Within r2SCAN with a full core hole, an O atom (of a hydroxyl; neighbours In at 2.23 Å (which has 5 O), In at 2.28 Å (6 O), In at 2.52 Å (6 O); H at 0.974 Å; 0.97 Å from the defect) at interstitial H (charge +1; as a hydroxyl; nearest metals In at 2.4 Å, In at 2.6 Å, Ga at 2.9 Å, In at 3.0 Å and Ga at 3.1 Å) in amorphous InGaZnO4 (1 eV broadening, energy scale calibrated to ZnO's measured peak) (remark: such values missed their lab check; a learned potential made the glass) is found to have an O K-edge XANES onset energy at σ = 0.25 Mb of 533.45 eV, an O K-edge absorption centroid position in the 528–548 eV window of 539.01 eV, an oxygen K-edge absorption peak energy (1st of 2 peaks) of 535.7 eV and an energy position of oxygen K-edge XANES peak 2 of 2 of 540.5 eV.